Calculated properties

According to DFT-r2SCAN, triclinic Ge<sub>15</sub>TaTe<sub>8</sub>Se<sub>8</sub> (space group P1, #1) has a magnetic moment of 0.00 μB/atom.

According to DFT-r2SCAN, orthorhombic CdPtCa (space group Pnma, #62) has a magnetic moment of 0.00 μB/atom.

At the DFT-r2SCAN level, Ti6Ni7Al16 (space group Fm-3m) shows a magnetic moment of 0.00 μB/atom.

At the DFT-r2SCAN level, rutile-type TaO<sub>2</sub> shows a magnetic moment of 0.00 μB/atom.

According to DFT-r2SCAN, SrInGeH (space group P3m1) has a magnetic moment of 0.00 μB/atom.

According to DFT-r2SCAN, orthorhombic CuLa<sub>2</sub>O<sub>4</sub> (space group Cmce, #64) has a magnetic moment of 0.00 μB/atom.

According to DFT-r2SCAN, Ga4SiO8 (space group C2/m) has a magnetic moment of 0.00 μB/atom.

At the DFT-r2SCAN level, olivine-type Mg<sub>2</sub>GeSe<sub>4</sub> shows a magnetic moment of 0.00 μB/atom.

At the DFT-r2SCAN level, monoclinic TiHf<sub>5</sub>C<sub>5</sub> (space group C2/m, #12) shows a magnetic moment of 0.00 μB/atom.

At the DFT-r2SCAN level, tetragonal CuPd<sub>3</sub> (space group I4/mmm, #139) (remark: the magnetic order is undecided) shows a magnetic moment of 0.17 μB/atom.

According to DFT-r2SCAN, tetragonal CrHf<sub>5</sub>Sb<sub>2</sub> (space group I4/mcm, #140) has a magnetic moment of 0.00 μB/atom.

At the DFT-r2SCAN level, ScMg3 (space group Fm-3m) shows a magnetic moment of 0.00 μB/atom.

At the DFT-r2SCAN level, tetragonal Ni<sub>15</sub>FeSb<sub>4</sub> (space group P4/mmm, #123) (remark: the magnetic order is undecided) shows a magnetic moment of 0.32 μB/atom.

According to DFT-r2SCAN, orthorhombic Sn<sub>2</sub>Ni<sub>3</sub>Sb (space group Cmcm, #63) has a magnetic moment of 0.00 μB/atom.

At the DFT-HSE06 level, orthorhombic Cd<sub>3</sub>TeS<sub>2</sub> (space group Fdd2, #43) shows a magnetic moment of 0.00 μB/atom.

At the B3LYP level, La16Bi15AlO48 (space group R3, rhombohedral) shows a magnetic moment of 0.00 μB/atom.